DFT results

- Sc3SnC in Pm-3m: r²SCAN interband contribution to ε_2 at 0.5 eV 0.00, interband contribution to ε_2 at 0.75 eV 0.05, interband contribution to ε_2 at 1 eV 3.1, interband contribution to ε_2 at 1.25 eV 14, interband contribution to ε_2 at 1.5 eV 18, interband contribution to ε_2 at 2 eV 18
- tetragonal La4AgIn3 in P4/mmm: r²SCAN interband contribution to ε_2 at 3 eV 9.5, interband contribution to ε_2 at 5 eV 6.5
- tetragonal BaRhSn in P4/nmm: r²SCAN interband contribution to ε_2 at 3 eV 7.9, interband contribution to ε_2 at 5 eV 4.7
- Ta3Mo13 in Amm2: r²SCAN interband contribution to ε_2 at 3 eV 23, interband contribution to ε_2 at 5 eV 19